First-principles data

Cu2CdSiSe4 [Pmn21], self-trapped hole | r2SCAN (remark: no self-trapped carrier was found) | trapping energy 0.00 eV
orthorhombic dibarium silicate, small electron polaron | r2SCAN | trapping energy 0.21 eV | level below conduction band 1.18 eV | distortion energy 0.97 eV | hopping barrier 0.06 eV
Ca₅(BO₃)₃F [Cm], small hole polaron | r2SCAN | trapping energy 1.04 eV | level above valence band 2.47 eV | distortion energy 1.43 eV | hopping barrier 0.43 eV
wurtzite-stannite copper zinc silicon selenide, small electron polaron | r2SCAN (remark: no self-trapped carrier was found) | trapping energy 0.00 eV
yttrium aluminium monoclinic (Y₄Al₂O₉), small hole polaron | r2SCAN | trapping energy 0.98 eV | level above valence band 2.46 eV | distortion energy 1.48 eV | hopping barrier 0.56 eV
Bi₆TeO₁₂ [R3̄], small electron polaron | r²SCAN+rVV10 | trapping energy 0.57 eV | level below conduction band 1.64 eV | distortion energy 1.07 eV
chalcopyrite magnesium silicon arsenide, small electron polaron | r2SCAN (remark: no self-trapped carrier was found) | trapping energy 0.00 eV
Y6SeO12 [R-3], self-trapped hole | r2SCAN | trapping energy 0.72 eV | level above valence band 1.89 eV | distortion energy 1.17 eV
alpha-quartz-type boron arsenate, small hole polaron | r2SCAN | trapping energy 0.77 eV | level above valence band 2.06 eV | distortion energy 1.29 eV | hopping barrier 0.37 eV
KErO2 [R-3m], self-trapped electron | r2SCAN (remark: no self-trapped carrier was found) | trapping energy 0.00 eV
Ba₂CaAl₂P₄ [C2/m], small electron polaron | r²SCAN+rVV10 (remark: no self-trapped carrier was found) | trapping energy 0.00 eV
cadmium diphosphide [I4₁22], small hole polaron | r2SCAN (remark: no self-trapped carrier was found) | trapping energy 0.00 eV